According to r2SCAN, LaAu3Ga2 (C2/m) has a Ga 4s PDOS per atom integrated over occupied states of 1.3, a centroid of the occupied Ga 4s PDOS (EF = 0) of -6.77 eV, a Ga 4p PDOS per atom integrated over occupied states of 2.4 and a centroid of the occupied Ga 4p PDOS (EF = 0) of -3.18 eV.
According to r2SCAN, orthorhombic CaPdPtGa5 (Imm2, orthorhombic) has a 400–700 nm absorption cross section per volume of a sphere in water in the small-particle limit of 16 μm²/μm³ and a 700–1350 nm absorption cross section per volume of a sphere in water in the small-particle limit of 3.9 μm²/μm³.
At the r2SCAN+rVV10 level, Cs2GdTmS4 (P-3m1) shows a Tm–S nearest-neighbor distance of 2.74 Å, a Gd–S nearest-neighbor distance of 2.78 Å and a Cs–S nearest-neighbor distance of 3.45 Å.
At the r2SCAN level, tetragonal CaPd5Sn (P4/mmm, tetragonal) shows a 450 nm reflectance of 49 %, a 550 nm reflectance of 54 %, a 633 nm reflectance of 55 % and a 650 nm reflectance of 55 %.
At the r2SCAN+rVV10 level, Mn2RhTe6 (P-31m) shows a stiffness coefficient c11 of 83.8 GPa, a stiffness coefficient c12 of 31.2 GPa, a stiffness coefficient c13 of 28.2 GPa, a stiffness coefficient c33 of 41.7 GPa, a stiffness coefficient c44 of 15.7 GPa and a stiffness coefficient c15 of 9.1 GPa.
At the r2SCAN+U level, orthorhombic CrNbO4 (Pbcn, orthorhombic) shows an average spin moment per Cr atom including induced moments of 3 Bohr magnetons.
At the r2SCAN level, tetragonal Cs3TlF6 (I4/mmm, tetragonal) shows a rate of change of the band gap with pressure of -80.6 meV/GPa, a theoretical band gap volume deformation potential of 1.72 eV, a theoretical aV (lowest direct gap) of -2.03 eV and a bulk modulus B of 21.3 GPa.
According to r2SCAN+rVV10 shifted to the HSE06 gap, tetragonal RbTlI2 (P4/mmm, tetragonal) has a lowest photon energy with direct absorption coefficient α_dir ≥ 1 μm⁻¹ of 3.08 eV, a theoretical blueshift of the absorption onset from the bandgap of 0.47 eV, a lowest photon energy with direct absorption coefficient α_dir ≥ 10 μm⁻¹ of 3.86 eV, an α_direct at λ = 589 nm of 0.00 per μm and an ideal PCE at 0.5 μm absorber thickness (direct transitions only) of 3.0 %.
According to r2SCAN+rVV10, triclinic C22H20Mn2N4O12P2 (P-1, triclinic) has a K0 of 22 GPa.
At the r2SCAN level, orthorhombic Hf3CAs (Cmcm, orthorhombic) shows a real part of the relative permittivity at 633 nm of 1.8 and an optical dielectric constant (imaginary part, 633 nm) of 20.
According to r2SCAN, NaPdAuO4 (Imma) has an electron effective mass along the b axis of 4.5 m_0, a me* along a of 5.1 m_0 and a me* along c of 10 m_0.
At the r2SCAN level, monoclinic La6Ru3Au (P21/m, monoclinic) shows an ωp of 1.93 eV, a r.m.s. Fermi speed of 2.52 ×10⁵ m/s, a ρλ of 36.3 ×10⁻¹⁶ Ω m², a lowest free-carrier plasma energy of 1.84 eV, a largest principal plasma frequency of 2.09 eV and a ρ × λ (best axis) of 31.3 ×10⁻¹⁶ Ω m².
At the r2SCAN+U level, monoclinic RbLiUCl5 (C2/c, monoclinic) shows an electron m* at 3° relative to the c axis of 3.3 m_0 and an effective mass of conduction electrons along a direction inclined 3° to the reciprocal lattice vector a* of 30 m_0.
At the r2SCAN+U level, tetragonal NiCoGaO4 (P4122, tetragonal) shows a volume per atom of 9.7 Å³/atom.
At the r2SCAN level, monoclinic Y2Mn4Zn3C3 (C2/c, monoclinic) shows a theoretical E_gap of 0.00 eV.
At the r2SCAN level, cubic ScZrFeRu (F-43m, cubic) shows a bulk modulus B of 154 GPa.
According to r2SCAN, monoclinic MnPd3Ga2 (P2/m, monoclinic) has a ΔEf of -0.57 eV atom⁻¹.
According to r2SCAN+U, BaMn(BO3)2 (R-3) has a convex hull distance ΔE_hull of 21 meV per atom and a density ρ of 4.37 g/cm³.
According to r2SCAN+rVV10, triclinic RbPa2Br8 (P-1, triclinic) has a modulus of the Pa atomic spin moment with SO coupling of 1.22 Bohr magnetons and a net μ_spin (SOC) of 2.82 μB per formula unit.
According to r2SCAN, CeTh3S8 (I4/mmm) has a theoretical E_gap of 1.04 eV.
According to r2SCAN, tetragonal Ta3Mn3C (I41md, tetragonal) has a D(EF) with spin-orbit interaction of 0.39 per eV per atom and a SOC-corrected cohesive energy of 6.01 eV atom⁻¹.
At the r2SCAN+rVV10 level, CsCaPSe4 (P21/m) shows a b-axis hole effective mass of 0.58 m_0, a hole mass 3° off the a-axis of 3.9 m_0 and a m* of holes at 3° from the normal to (001) of 20 m_0.
According to r2SCAN+rVV10, C28H18Cl6Cu2N2O16 (P-1) has an average QTAIM charge of N of -1.37 e, an average QTAIM charge of H of 0.40 e, an average QTAIM charge of Cu of 1.26 e, an average QTAIM charge of C of 0.47 e, an average QTAIM charge of O of -1.19 e and an average QTAIM charge of Cl of -0.21 e.
According to r2SCAN+rVV10, triclinic C10H9CuN3O6PV (P-1, triclinic) has a bulk-to-shear modulus ratio of 2.10, a longitudinal wave velocity of 3.60 km s⁻¹, a shear wave velocity of 1.95 km s⁻¹, an average acoustic velocity of 2.17 km s⁻¹, a characteristic Debye temperature Θ of 300 K and a lower limit of lattice thermal conductivity of 0.90 W/(m·K).
According to r2SCAN, cubic Rh6Al2B (Fm-3m, cubic) has a Rh 4d PDOS per atom integrated over occupied states of 8.2, a centroid of the occupied Rh 4d PDOS (EF = 0) of -2.80 eV, an Al 3p PDOS per atom integrated over occupied states of 2.0, a centroid of the occupied Al 3p PDOS (EF = 0) of -3.73 eV, a B 2p PDOS per atom integrated over occupied states of 2.3 and a centroid of the occupied B 2p PDOS (EF = 0) of -5.23 eV.
At the r2SCAN+rVV10 level, tetragonal ordered Sr0.5Ca0.5Te (P4/mmm, tetragonal) shows a Te 5s PDOS per atom integrated over occupied states of 1.8, a band center ε_5s − E_VBM of occupied Te states of -9.89 eV, a Te 5p PDOS per atom integrated over occupied states of 5.4 and a band center ε_5p − E_VBM of occupied Te states of -1.46 eV.
According to r2SCAN, orthorhombic CaAgIn (Imm2, orthorhombic) has a G-modulus of 21.3 GPa, a modulus of elasticity of 56.3 GPa, a ν of 0.32, a density ρ of 5.83 g/cm³, a bulk modulus B of 51.1 GPa and a universal anisotropy index (5G_V/GR + KV/KR − 6) of 0.31.
At the HSE06 level, triclinic ScHfV2O6 (P1, triclinic) shows a magnitude of the largest V magnetic moment within atomic spheres of 2.13 Bohr magnetons.
According to r2SCAN, trigonal Li3LuAs2 (P-3m1, trigonal) has a band center ε_4p − E_VBM of occupied As states of -2.68 eV.
At the r2SCAN+U level, orthorhombic CuPtGaO4 (Imma, orthorhombic) shows a mean Bader atomic volume of copper of 13.5 Å3, a mean Bader atomic volume of platinum of 12.8 Å3, a mean Bader atomic volume of gallium of 7.1 Å3 and a mean Bader atomic volume of oxygen of 11.1 Å3.
At the HSE06 level, tetragonal Sr2Cu2TeSF2 (P4mm, tetragonal) shows a theoretical lowest direct bandgap of 2.27 eV, a theoretical band gap including spin-orbit coupling of 2.11 eV and a theoretical minimum direct band gap with spin-orbit coupling of 2.11 eV.
According to r2SCAN, Pt2AgSn (Fm-3m) has an orbital-resolved DOS at EF for Pt 5d (eV⁻¹ per Pt atom) of 0.33, an orbital-resolved DOS at EF for Ag 4d (eV⁻¹ per Ag atom) of 0.070, an orbital-resolved DOS at EF for Sn 5s (eV⁻¹ per Sn atom) of 0.085 and an orbital-resolved DOS at EF for Sn 5p (eV⁻¹ per Sn atom) of 0.37.